Computed values

When a (111) film of IrRh3 (about 11 Å thick) is calculated with r2SCAN meta-GGA, the work function is 5.25 eV.

We ran DFT (PBEsol) on the (11-20) surface of CrMoCN (space group P3m1) (7.0 Å film) and found that its density of states within about 0.2 eV of the Fermi energy is 0.644 states/eV per atom.

When CoGaMnPt(110) surface (space group F-43m, no. 216) (8.4 Å film) is calculated with rev-vdW-DF2, the density of states within about 0.2 eV of the Fermi energy is 0.624 states/eV per atom, the spin polarization P close to the Fermi level is -8.37 % and the highest spin moment of any atom is 3.634 μ_B.

When an antimony-on-tin substitution (Sb_Sn) in PtSc6Sn2 (space group P31m, no. 157) (1 in 12) is calculated with HSE06 hybrid DFT, the density of states within about 0.4 eV of the Fermi energy is 0.790 states/eV per atom.

When Ge2STe(100) surface (space group P21/m, no. 11) (17.3 Å film) is calculated with HSE06 hybrid DFT, the CBM depth below vacuum is 3.41 eV.

When a neutral scandium-on-yttrium antisite defect (Sc_Y) (site 3 of 4) in N2ScY (space group Pmm2, no. 25) (32-atom cell) is calculated with N12-SX, the computed largest eigenvalue gap in the neighborhood of the Fermi level is 1.033 eV and the computed E_gap (HOMO-LUMO) is 1.033 eV.

When Co2Fe6N(101) surface (space group I4/mmm, no. 139) (4.1 Å film) is calculated with r2SCAN meta-GGA, the average nearest-neighbor distance is 2.039 Å, the film thickness t from the outermost nuclear positions is 2.831 Å and the shortest interatomic distance d_min is 1.931 Å.

We ran DFT (PBEsol) on a neutral Pd-on-Sc antisite (11-fold site) in Sc5Pd2As (space group Fmmm) (32-atom cell, from the pure elements) and found that its formation energy is 0.15 eV.

When a neutral platinum vacancy (V_Pt) (site 1 of 5) in Mg4Pt5Sn6 (space group Cm, no. 8) (45-atom cell) is calculated with r2SCAN meta-GGA, the average nearest-neighbor outward relaxation at the defect site is -0.010 Å and the maximum displacement of a host atom from its unrelaxed position is 0.095 Å.

We ran PET-OMat-S (machine-learned potential) on AgHfS4Y (space group Imma, no. 74) and found that its compression modulus is 63 GPa.

When Se3W (space group Cmcm, no. 63) is calculated with rVV10, the density of states within about 0.4 eV of the Fermi energy is 0.501 states/eV per atom, the G_H is 20.00 GPa, the aggregate Young's modulus Y (VRH) is 50.28 GPa, the frequency of the highest optical mode at Γ in the computed cell is 313.2 cm-1 and the Voigt-Reuss-Hill Poisson ratio ν_VRH is 0.257.

When a germanium-on-niobium substitution (Ge_Nb) (site 1 of 2) in NbSe2 (space group P63/mmc, no. 194) (1 in 12) is calculated with GFN1-xTB (tight binding) (remark: doubtful: it relaxed to a cell whose proportions differ from the given one's by over 8%), the density of states within about 0.4 eV of the Fermi energy is 1.029 states/eV per atom.

When a neutral aluminum-on-platinum antisite defect (Al_Pt) (9-fold site) in Al6BaPt4 (space group P-6m2, no. 187) (33-atom cell) is calculated with r²SCAN+SOC, the density of states within about 0.4 eV of the Fermi energy is 0.320 states/eV per atom.

When CeCrS3(010) surface (space group Pnma, no. 62) (3.7 Å film) is calculated with MS0 (remark: doubtful: it includes the strain energy of another functional's geometry), the surface energy per unit area is 0.61 J m-2.

When BaCa2Mg9 (space group R-3m, no. 166) is calculated with MACE-MPA-0 (machine-learned potential), the G_H is 16.61 GPa, the aggregate Young's modulus Y (VRH) is 41.40 GPa, the elastic stiffness constant C11 is 47.64 GPa, the elastic stiffness constant C12 is 15.66 GPa, the elastic stiffness constant C13 is 16.50 GPa and the elastic stiffness constant C33 is 52.29 GPa.

When Br2Cl4K2Mn(101) surface (space group I4/mmm, no. 139) (11.3 Å film) is calculated with HSE06 hybrid DFT, the computed energy band gap is 1.58 eV.